Simulation summary

Q: What does DFT-r2SCAN give for the tantalum niobium nitride TaNb2N3 (No. 189)?
A: The average DOS within approximately ±0.4 eV of the Fermi level is 0.174 states/eV per atom.

Task: estimate the DFT-r2SCAN result for HfSeTe (P21/m).
Answer: average DOS within approximately ±0.4 eV of the Fermi level 0.131 states/eV per atom

Q: What does rev-vdW-DF2 give for the tin silicide SnSi11 (No. 156) (remark: doubtful)?
A: The average DOS within approximately ±0.4 eV of the Fermi level is 0.073 states/eV per atom.

Q: What does LAK give for Al6N5Sb (No. 8)?
A: The average DOS within approximately ±0.4 eV of the Fermi level is 0.087 states/eV per atom.

Q: What does DFT (LDA) give for W4SeTe7 (Pm)?
A: The average DOS within approximately ±0.4 eV of the Fermi level is 0.279 states/eV per atom.

Q: What does GFN1-xTB (tight binding) give for TaNb3S8 (P2/m) (+1% biaxial strain in the (001) plane)?
A: The average DOS within approximately ±0.4 eV of the Fermi level is 0.920 states/eV per atom.

Q: What does DFT (LDA) give for B2 PdMn (No. 221)?
A: The average DOS within approximately ±0.4 eV of the Fermi level is 0.631 states/eV per atom and the largest single-site spin moment (m_max) is 3.779 μ_B.
Measurements on PdMn (CuAuI type, P4/mmm) find an ordered moment of 4.4 μB (for Mn, 298 K, neutron diffraction).

Q: What does DFT-PBE give for the cobalt nickel silicide Co2Ni3Si10 (No. 166) (+1.5% uniaxial strain along [0001])?
A: The average DOS within approximately ±0.4 eV of the Fermi level is 0.189 states/eV per atom.

Task: estimate the WC result for the lead ruthenium oxide PbRu3O8 (No. 12) (-3% uniaxial strain along [001], other dimensions held).
Answer: average DOS within approximately ±0.4 eV of the Fermi level 0.563 states/eV per atom

Task: estimate the DFT (LDA) result for Ti2VZrGe2Si6 (No. 5) (remark: doubtful: the average over energy may be far from the value at the Fermi level itself, and can even change the other way).
Answer: average DOS within approximately ±0.4 eV of the Fermi level 0.321 states/eV per atom

Task: estimate the DFT-PBEsol result for the Ru-Cu-Al compound RuCuAl4 (No. 11).
Answer: average DOS within approximately ±0.4 eV of the Fermi level 0.408 states/eV per atom

Task: estimate the DFT-r2SCAN result for the ruthenium tungsten niobium oxide RuW2NbO8 (No. 65) (remark: doubtful).
Answer: average DOS within approximately ±0.4 eV of the Fermi level 0.308 states/eV per atom

Task: estimate the DFT-PBEsol result for the vanadium cobalt nickel silicide VCo2NiSi2 (No. 11).
Answer: average DOS within approximately ±0.4 eV of the Fermi level 0.873 states/eV per atom

Q: What does DFT-PBEsol give for the barium tantalum hafnium oxide Ba3TaHf2O9 (No. 123) (remark: doubtful)?
A: The average DOS within approximately ±0.4 eV of the Fermi level is 0.148 states/eV per atom.

Q: What does AM05 give for Fe3Mn3HfSiGe5 (No. 3) (+1.6% biaxial strain in the (100) plane)?
A: The average DOS within approximately ±0.4 eV of the Fermi level is 0.714 states/eV per atom, the spin polarization P close to the Fermi level is -22.38 % and the largest single-site spin moment (m_max) is 1.817 μ_B.

Q: What does DFT-PBE give for the calcium indium manganese oxide Ca4In2Mn2O11 (No. 123) (remark: not the ground state)?
A: The average DOS within approximately ±0.4 eV of the Fermi level is 0.113 states/eV per atom, the spin polarization P close to the Fermi level is 85.94 % and the largest single-site spin moment (m_max) is 2.263 μ_B.

Task: estimate the DFT-r2SCAN result for the gold bismuth tin antimonide Au2Bi2SnSb (No. 25).
Answer: average DOS within approximately ±0.4 eV of the Fermi level 0.345 states/eV per atom

Q: What does DFT-PBE give for Os2B3C (No. 31) (at 4 GPa)?
A: The average DOS within approximately ±0.4 eV of the Fermi level is 0.368 states/eV per atom.

Task: estimate the DFT-PBE result for the Ba-Ca-Mg-Zn compound BaCaMg2Zn2 (No. 38) (+1% biaxial strain in the (100) plane).
Answer: average DOS within approximately ±0.4 eV of the Fermi level 0.658 states/eV per atom and direction-averaged in-plane stress σ_ip (positive for tension) 0.504 GPa

Task: estimate the GFN1-xTB (tight binding) result for the tantalum tungsten molybdenum selenide TaW2MoSe8 (No. 156) (-3.6% biaxial strain in the (0001) plane, other dimensions held).
Answer: average DOS within approximately ±0.4 eV of the Fermi level 0.316 states/eV per atom, elastic strain energy 29.38 meV/atom and direction-averaged in-plane stress σ_ip (positive for tension) -7.104 GPa

Task: estimate the DFT-PBE result for the lithium zinc carbide LiZnC12 (No. 191) (+0.8% biaxial strain in the (11-20) plane).
Answer: average DOS within approximately ±0.4 eV of the Fermi level 0.134 states/eV per atom, elastic strain energy 1.551 meV/atom and direction-averaged in-plane stress σ_ip (positive for tension) 2.260 GPa

Q: What does DFT-PBE give for Hf4AlN3 (P63/mmc) (on the lattice of Ti4AlN3)?
A: The average DOS within approximately ±0.4 eV of the Fermi level is 0.199 states/eV per atom.

Q: What does PBE+D3(BJ) give for Bi-2212 (Cu2CaSr2Bi2O8) (No. 139) (at 1.5 GPa)?
A: The average DOS within approximately ±0.4 eV of the Fermi level is 0.163 states/eV per atom.

Task: estimate the PBE+D2 result for AlB7P8 (Imm2).
Answer: average DOS within approximately ±0.4 eV of the Fermi level 0.052 states/eV per atom

Task: estimate the optB88-vdW result for Zr5AsPTe4 (R3m) (+2% biaxial strain in the (0001) plane, other dimensions held).
Answer: average DOS within approximately ±0.4 eV of the Fermi level 0.368 states/eV per atom

Q: What does LDA (VWN) give for the tantalum molybdenum chromium nitride Ta3Mo2CrN6 (No. 156)?
A: The average DOS within approximately ±0.4 eV of the Fermi level is 0.434 states/eV per atom.

Task: estimate the DFT-r2SCAN result for the cadmium copper gallium oxide Cd4CuGaO6 (No. 10) (remark: doubtful).
Answer: average DOS within approximately ±0.4 eV of the Fermi level 0.116 states/eV per atom

Q: What does DFT-PBE give for Hf3Ti4N7 (R-3m)?
A: The average DOS within approximately ±0.4 eV of the Fermi level is 0.384 states/eV per atom.

Q: What does DFT (LDA) give for the iron selenide FeSe (No. 166)?
A: The average DOS within approximately ±0.4 eV of the Fermi level is 0.868 states/eV per atom and the largest single-site spin moment (m_max) is 2.612 μ_B.

Task: estimate the DFT (LDA) result for Ru3RhCo2Al6 (Cmmm).
Answer: average DOS within approximately ±0.4 eV of the Fermi level 0.628 states/eV per atom

Task: estimate the DFT-PBE result for the platinum nickel silicide PtNi3Si4 (No. 26) (+3% biaxial strain in the (001) plane, other dimensions held).
Answer: average DOS within approximately ±0.4 eV of the Fermi level 0.340 states/eV per atom and direction-averaged in-plane stress σ_ip (positive for tension) 9.002 GPa

Task: estimate the DFT-r2SCAN result for the niobium molybdenum oxide Nb2MoO6 (No. 136) (-0.75% uniaxial strain along [001]).
Answer: average DOS within approximately ±0.4 eV of the Fermi level 0.369 states/eV per atom, elastic strain energy 0.614 meV/atom and uniaxial stress (tension positive) -2.252 GPa